DFT results

A Zn atom (bonded to 4 O at 1.90 to 2.05 Å) in amorphous InGaZnO4 quenched at 3 K/ps (defect-free, quenched sample 1) was studied in r²SCAN with semicore states (remark: such values missed their lab check; a learned potential made the glass), where its ⁶⁷Zn quadrupole coupling constant (C_Q) equals 28.0 MHz.